Simulation summary

Crystal; Space group; Case; Functional; Result
Be2 C3 Si2; #119; carriers: electrons; PBEsol, with the gap widened to HSE06's; "ε∞ (scissor-corrected to the HSE06 gap) 6.7; ε_static (Eg widened to the HSE06 value) 12.3"
Ag1 As1 Lu2 Te2; #166; -; r2SCAN+rVV10; volume 25.6 Å³ per atom